MgAg₂GeSe₄ [Aem2, orthorhombic]; MACE-MPA-0 (machine-learned potential); E_form: -0.39 eV atom⁻¹
CuMn₂Se₄ [C2/m, monoclinic]; DFT-LDA (remark: doubtful: it includes the strain energy of another functional's geometry); E_form: -0.19 eV atom⁻¹
Pt₅SnSb [P4/mmm, tetragonal]; BLYP (remark: doubtful: it includes the strain energy of another functional's geometry); E_form: -0.08 eV atom⁻¹
Au₂AlGaO₄ [R3̄m, rhombohedral]; GAM; E_form: -1.23 eV atom⁻¹
CuAl2-type FeGe₂; HSE (remark: doubtful: it includes the strain energy of another functional's geometry); E_form: 0.12 eV atom⁻¹
PtIn3 [I4/mmm]; GGA-PBEsol; E_form: -0.04 eV atom⁻¹
BaTaAs2 [P63/mmc]; GGA-PBEsol; E_form: -0.66 eV atom⁻¹
CoPd₂NiGe₈ [C2, monoclinic]; DFT-LDA (remark: doubtful: it includes the strain energy of another functional's geometry); E_form: -0.21 eV atom⁻¹